First-principles data

gas-phase reaction Al(CH3CH(CH2)CH3)2(iPr-amd) → Al(CH3CH(CH2)CH3)(iPr-amd)(CH3) + CH3CHCH2, iPr-amd: N,N'-diisopropylacetamidinate by ωB97M-V//PBE0-D3(BJ) (remark: not checked against measurements) => reaction enthalpy at 298 K 81.7 kJ mol⁻¹
molybdenum thermal ALD on Mo(110), metal precursor MoBr$_{4}$, co-reactant 1,3-C6H8 (1,3-cyclohexadiene), doses: 10 Pa for 2 s then 100 Pa for 10 s, with 5 s purges, chd: 1,3-cyclohexadiene by a mean-field microkinetic model on optB88-vdW//rev-vdW-DF2 (worse than guessing on published processes) (remark: this model missed its lab check; no growth of Mo, with solid MoBr2 favoured; that may be false, as this functional puts deposition too far uphill) => net Mo deposition per ALD cycle at 100 °C 0.00 atoms/nm²
neutral S atom interacting with a neutral As atom in vacuum, lowest state found, referenced to the free atoms by scalar-relativistic r²SCAN (remark: not checked against measurements) => energy relative to the separated atoms at R = 1.8 Å -3.150 eV, energy relative to the separated atoms at R = 2 Å -4.051 eV
missing O atom near the interface of amorphous HfO$_{2}$ with amorphous SiO$_{2}$, 5.5 Å into the amorphous HfO2 from interface 1, total charge +2, reaction: H in the O vacancy + H on a nearby anion → the vacancy + H2 by r2SCAN meta-GGA (remark: one path at one site in one model; not checked against measurements) => forward barrier height 0.94 eV
gas-phase oxidative addition of NH$_{3}$ to Pt(CH$_{3}$)$_{2}$ to form PtH(CH$_{3}$)$_{2}$(NH$_{2}$) by ωB97X-D3(BJ) (remark: a species has a lower, rearranged form) => Δ$_{r}$S(298 K, 1 bar) -140.3 J/(mol K), ΔZPVE from reactants to products 4.4 kJ mol⁻¹
ZrNiAl (space group P-62m), relaxed using the r2SCAN functional by PBEsol + Boltzmann transport with a constant mean free path (remark: not checked against measurements) => transverse orbital magnetoresistance ratio averaged over three axes for field times mean free path of 100 T nm 0.75 %, transverse orbital magnetoresistance ratio averaged over three axes for field times mean free path of 1000 T nm 25 %, orbital LMR at B × MFP = 100 T nm (mean of three axes) 0.32 %, orbital LMR at B × MFP = 1000 T nm (mean of three axes) 13 %
TiSi$_{2}$(101) slab (space group Fddd), axes: 4.8 × 8.3 × 8.5 Å by rev-vdW-DF2 (remark: not checked against measurements) => workfunction 4.43 eV; vs measured: TiSi2 (Fddd): work function = 3.95 eV
gas-phase dissociation GaH2(NHMe)⁻ → GaH(NHMe)⁻ + H by ωB97M-V//ωB97X-D3(BJ) (remark: not checked against measurements; the ion is at best metastable) => dissociation energy D_0 2.05 eV
amorphous In-Ga-Zn oxide (In:Ga:Zn = 1:4:1), O atom (bonded to 3 Ga; 2.13 Å from the defect) at an O vacancy (charge 0; the missing O was bonded to 3 Ga; nearest metals Ga at 1.4 Å, Ga at 1.6 Å, Ga at 2.1 Å, Ga at 2.8 Å and Ga at 3.4 Å) by r2SCAN meta-GGA (remark: such values missed their lab check; a learned potential made the glass) => oxygen-17 quadrupolar coupling C_Q 5.98 MHz, quadrupole asymmetry parameter η 0.65
slab model of the tetragonal ZrO$_{2}$ (110) surface (P42/nmc, free-standing, 12 cation layers), indices based on a 3.6 × 3.6 × 5.2 Å unit cell, bare surfaces by PBEsol on r²SCAN+rVV10 geometries (remark: not checked against measurements) => energy of the parent bulk crystal relative to the bulk monoclinic (P21/c) phase 78.7 meV per cation
adsorbate-free Ir (111) facet, surface Ir atom (bonded to 9 Ir, and to Cl of the adsorbate; level with the adsorbate-free surface's top heavy atom; one of 4 alike) beside reacted SiCl4 (split into Cl3Si (on Ir) and Cl (on Ir)), surface coverage 0.98 nm⁻² by RPBE ΔSCF on r²SCAN+rVV10 geometries (remark: its lab check passed, but had no case like this; other products may be lower) => Ir 4f7/2 XPS peak position on a Fermi-referenced binding-energy scale calibrated with one measured line 60.45 eV, iridium 4f7/2 core-electron binding energy shift (ΔCEBE) from the same level in the substrate -0.36 eV
non-crystalline In–Ga–Zn oxide with [In]:[Ga]:[Zn] = 2:2:1, Zn atom (bonded to 4 O; 2.46 Å from the defect) at interstitial H (charge -1; as a hydroxyl; nearest metals Ga at 2.4 Å, In at 2.4 Å, Zn at 2.5 Å, Zn at 2.7 Å and In at 3.1 Å) by r2SCAN meta-GGA (remark: not checked against measurements; a learned potential made the glass; metals trap two of the electrons, and in HSE06 such forms are almost never as stable as charge +1; includes a lasting rearrangement of the glass; without the cell's charged background, about 0.2 eV higher per unit of positive charge; with the core hole its sign may differ) => Zn 1s binding energy shift without final-state effects, relative to the Zn average in the defect-free film 0.56 eV, initial-state contribution to the Zn 1s binding energy shift, referenced to the same atom with no defect present 0.15 eV